DFT results

free-standing monolayer 1H-MoS2 with a 21.8°, S-S-bonded 5-7 tilt boundary and one adsorbed Cs atom, where it lands
functional: r2SCAN+rVV10
remark: the spin state depends on the k-mesh
Hirshfeld moment of Cs: 0.00 μB
net spin moment: 3 μB

single Cs atom on free-standing monolayer 1H-MoSe2 with one Se of the top layer substituted by O, where it lands from above
functional: r2SCAN+rVV10
remark: the spin state depends on the k-mesh
Hirshfeld moment of Cs: 0.00 μB
net spin moment: 1 μB